DFT results

Compound; System; Functional; Remark; Quadrupole coupling C_Q of ¹⁷O [MHz]; Field-gradient asymmetry η
amorphous InGaZnO₄ (a-InGaZnO₄); "O atom (bonded to 2 In and 2 Zn; 3.33 Å from the defect) at an O vacancy (charge +2; the missing O was bonded to 1 In, 1 Ga and 1 Zn; nearest metals Zn at 2.0 Å, Ga at 2.3 Å, In at 2.5 Å, Ga at 3.1 Å and Ga at 3.3 Å)"; DFT-r2SCAN; "such values missed their lab check; a learned potential made the glass; the sign means little, as η is near 1"; -1.74; 0.92